Task: estimate the TM result for LaCoBC [P4/nmm].
Answer: N(E) within ~0.2 eV of E<sub>F</sub> 0.845 states/eV per atom, spin polarization near the Fermi level -50.42 % and highest spin moment of any atom 0.493 Bohr magnetons

Task: estimate the HSE result for a (001) slab of Au<sub>3</sub>Pd<sub>4</sub> (slab thickness ca. 10 Å, Miller indices {110} referred to the underlying cubic lattice).
Answer: N(E) within ~0.2 eV of E<sub>F</sub> 0.451 states/eV per atom

Task: estimate the HSE result for ZnPtBa [P6<sub>3</sub>/mmc].
Answer: N(E) within ~0.2 eV of E<sub>F</sub> 0.359 states/eV per atom

Q: What does HSE give for the Pd<sub>2</sub>Ca<sub>2</sub>Sr (100) surface [P4/mbm] (15.8 Å slab)?
A: The N(E) within ~0.2 eV of E<sub>F</sub> is 0.290 states/eV per atom.